Simulation summary

ordered MoTe₁.₅Se₀.₅ [P3m1] by DFT-r2SCAN (remark: signs depend on the cell's orientation) -> second-harmonic coefficient (d33) -40.8 pm/V, second-harmonic coefficient (d22) -6.95 pm/V, second-harmonic coefficient (d31) -4.65 pm/V
BiB₂O₄F [P3₂], electrons by r²SCAN+SOC -> Seebeck coefficient at 900 K (doping 1e+18 per cm³) -780 μV/K, Seebeck coefficient at 900 K (doping 1e+19 per cm³) -581 μV/K, Seebeck coefficient at 900 K (doping 1e+20 per cm³) -383 μV/K, Seebeck coefficient at 900 K (doping 1e+21 per cm³) -185 μV/K
CoBi₃O₇ [Ama2] by r²SCAN+U (remark: signs depend on the cell's orientation) -> piezoelectric strain coefficient (d15) 13.4 pC/N, piezoelectric strain coefficient (d24) 7.7 pC/N, piezoelectric strain coefficient (d31) 0.0 pC/N, piezoelectric strain coefficient (d32) 2.6 pC/N, piezoelectric strain coefficient (d33) 0.6 pC/N
ordered PbZr₀.₈Ti₀.₂O₃ [Cm] by DFT-r2SCAN (remark: has imaginary modes) -> most imaginary phonon frequency -53 cm-1, highest phonon frequency 801 cm-1, highest longitudinal phonon frequency at gamma 741 cm-1
strontium monosulfide [Pm3̄m], electrons by r²SCAN+SOC -> Seebeck coefficient at 300 K (doping 1e+18 per cm³) -470 μV/K, Seebeck coefficient at 300 K (doping 1e+19 per cm³) -276 μV/K, Seebeck coefficient at 300 K (doping 1e+20 per cm³) -109 μV/K, Seebeck coefficient at 300 K (doping 1e+21 per cm³) -43 μV/K
La₂SrF₈ [Cm] by DFT-r2SCAN -> spontaneous polarisation 15.0 μC/cm², switching barrier upper bound 8.7 meV/atom, polar well depth upper bound 8.7 meV/atom, ideal switching field upper bound 9.4 MV/cm, non-polar reference's energy above the crystal 8.7 meV/atom
zinc bichromate [P2₁] by DFT-HSE06 -> electronic permittivity 3.11, refractive index 1.76, birefringence 0.173, reflectance below the gap 0.076, electronic polarisability 15.8 Å³ per formula unit
Ga₂Ba₄Te₂S₅ [P4/mbm], temp. 300 K by r²SCAN+rVV10 -> frequency below which heat is carried (50%) 33 cm-1, frequency below which heat is carried (90%) 74 cm-1
La2AgGaS5 [Cmc21] by r²SCAN+SOC (remark: The undoped crystal's own electrons and holes change the coefficient by 10 μV/K or more up to 10¹⁸ per cm³ at 900 K, and the second set's often at heavier doping and lower temperature too. Those values hang on the gap, and on giving electrons and holes the same relaxation time. r2SCAN usually makes a gap too narrow. HSE06 gives these bands a gap of 2.11 eV) -> undoped conductivity over relaxation time (a, 900 K) 0.0045 ×10¹⁸ per Ω m s, undoped conductivity over relaxation time (b, 900 K) 0.00027 ×10¹⁸ per Ω m s, undoped conductivity over relaxation time (c, 900 K) 0.00098 ×10¹⁸ per Ω m s
KGeON [Pca2₁] by DFT-r2SCAN -> mean on site force constant (K) 51 N/m, mean on site force constant (Ge) 496 N/m, mean on site force constant (O) 198 N/m, mean on site force constant (N) 346 N/m
Pd₂La₂O₇ [Fd3̄m] by DFT-r2SCAN -> electronic permittivity 8.70, ionic permittivity 10.4, refractive index 2.95, birefringence 0.000, reflectance below the gap 0.244, electronic polarisability 24.9 Å³ per formula unit
HgSbAs [R3m] by HSE06+SOC -> undoped carriers of each sign (300 K) 6.4e+20 per cm³, undoped carriers of each sign (600 K) 6.6e+20 per cm³, undoped carriers of each sign (900 K) 7e+20 per cm³
cubic SrHfO3 [Pm-3m], electrons by HSE06+SOC -> Seebeck coefficient at 600 K (doping 1e+18 per cm³) -578 μV/K, Seebeck coefficient at 600 K (doping 1e+19 per cm³) -382 μV/K, Seebeck coefficient at 600 K (doping 1e+20 per cm³) -198 μV/K, Seebeck coefficient at 600 K (doping 1e+21 per cm³) -76 μV/K
CsCl-type FeTi, holes by HSE06+SOC -> Seebeck coefficient at 600 K (doping 1e+18 per cm³) 5 μV/K, Seebeck coefficient at 600 K (doping 1e+19 per cm³) 5 μV/K, Seebeck coefficient at 600 K (doping 1e+20 per cm³) 5 μV/K, Seebeck coefficient at 600 K (doping 1e+21 per cm³) 8 μV/K
RbMoO(PO4)Cl [P4/nmm] by r²SCAN+U and HSE06 -> static dielectric constant 7.8
defect chalcopyrite ZnGa2Te4 [I-4] by r²SCAN and r²SCAN+rVV10 (remark: signs depend on the cell's orientation) -> electrons' part of the Pockels coefficient (r41) -4.77 pm/V, electrons' part of the Pockels coefficient (r63) -4.85 pm/V, electrons' part of the Pockels coefficient (r51) 0.58 pm/V, electrons' part of the Pockels coefficient (r13) 0.59 pm/V
Sc₂YN₃ [P3̄m1] by DFT-r2SCAN -> electron Frohlich coupling 0.574, electron polaron binding 44 meV, electron polaron mass 0.26 m_e, hole Frohlich coupling 0.764, hole polaron binding 58 meV, hole polaron mass 0.54 m_e
ordered Ba₀.₅Ca₀.₅Te₂ [P4/nbm] by HSE06+SOC -> undoped Seebeck coefficient with scattering by density of states (600 K) 629 μV/K, undoped Seebeck coefficient with scattering by density of states (900 K) 432 μV/K
GaDy₃O₆ [Cmc2₁] by DFT-r2SCAN -> largest shear thickness coupling k2 1.7 %, largest clamped film e31f 0.39 C/m², largest harvesting figure 1.3 GPa
InSiS₃ [P3̄1m] by r²SCAN+rVV10 -> formation energy -0.73 eV per atom
rhombohedral silver antimony ditelluride by r²SCAN+SOC (remark: The undoped crystal's own electrons and holes change the coefficient by 10 μV/K or more up to 10²¹ per cm³ at 300 K, up to 10²¹ at 600 K and up to 10²¹ at 900 K, and the second set's often at heavier doping and lower temperature too. Those values hang on the overlap, and on giving electrons and holes the same relaxation time. r2SCAN can close a real gap. HSE06 gives these bands no gap) -> undoped Seebeck coefficient (a, 300 K) 25 μV/K, undoped Seebeck coefficient (a, 600 K) 30 μV/K, undoped Seebeck coefficient (a, 900 K) 24 μV/K, undoped Seebeck coefficient (c, 300 K) 13 μV/K, undoped Seebeck coefficient (c, 600 K) 11 μV/K, undoped Seebeck coefficient (c, 900 K) 2 μV/K
sodalite-type Al₆Cd₄O₁₂Te by DFT-r2SCAN (remark: signs depend on the cell's orientation) -> second-harmonic coefficient (d14) -1.00 pm/V
K4HgP2 [R-3m] by r²SCAN+rVV10 -> isochoric specific heat at 298 K 0.400 J/(g K)
Nd₃NaGeS₇ [P6₃] by DFT-r2SCAN (remark: 4f levels left out) -> energy above hull 3 meV/atom, density 4.67 g/cm³ [measured: density = 4.905 g/cm³ (hexagonal, single crystal, calculated from X-ray cell)]